Simulation summary

- orthorhombic KNb3O8 (potassium triniobate) in Cmcm, #63, point defect S_O (site 4 of 5), 3.12% S: DFT-HSE06 calculated widest gap near the Fermi level 3.078 eV, calculated gap between filled and empty levels 3.078 eV [measured: undoped KNb3O8 (Cmcm): optical gap 3.06 eV (solid-state synthesis, photocatalyst powder)]
- full-Heusler Co2FeAl, point defect Ge_Al, 1 in 8: r2SCAN+rVV10 substitution energy 0.4 eV
- monoclinic ordered LaP0.8Sb0.2 in C2/m, #12: DFT-r2SCAN (remark: doubtful: it includes the strain energy of another functional's geometry) energy of formation -1.7 eV per atom
- tetragonal Ag12AlSn3 in P4/mmm, #123, point defect Au_Ag (site 1 of 5), 8.33% Au: DFT-PBEsol (remark: doubtful) density of states within about 0.4 eV of the Fermi level 0.273 states/eV per atom